First-principles data

RhW gate on amorphous HfO2 by r2SCAN meta-GGA (remark: a learned potential made the glass) -> work function of the separated electrode 4.473 eV, work per unit area to separate the interface without relaxation 2.470 J/m2
crystalline MoNbN2 gate on amorphous Al2O3, with 2 O/nm² at the interface by r2SCAN meta-GGA (remark: a learned potential made the glass) -> work function of the separated electrode 5.050 eV, work per unit area to separate the interface without relaxation 2.978 J/m2
IrTi on amorphous HfO2 by r2SCAN meta-GGA (remark: a learned potential made the glass) -> work function of the separated electrode 3.573 eV, work per unit area to separate the interface without relaxation 3.340 J/m2
crystalline Nb3VN4 gate on amorphous HfO2, with 7 O/nm² at the interface by r2SCAN meta-GGA (remark: a learned potential made the glass) -> work function of the separated electrode 6.280 eV
crystalline HfMoC2 gate on amorphous Al2O3, with 2 O/nm² at the interface by r2SCAN meta-GGA (remark: a learned potential made the glass) -> work function of the separated electrode 4.727 eV, work per unit area to separate the interface without relaxation 3.365 J/m2
CrTl on amorphous ZrO2 by r2SCAN meta-GGA (remark: a learned potential made the glass) -> work function of the separated electrode 3.746 eV, work per unit area to separate the interface without relaxation 0.908 J/m2
crystalline Ti3HfN4 gate on amorphous ZrO2, with 2 O/nm² at the interface by r2SCAN meta-GGA (remark: a learned potential made the glass) -> work function of the separated electrode 4.437 eV, work per unit area to separate the interface without relaxation 3.588 J/m2
Ca gate on amorphous HfSiO4 by r2SCAN meta-GGA (remark: a learned potential made the glass) -> work function of the separated electrode 2.742 eV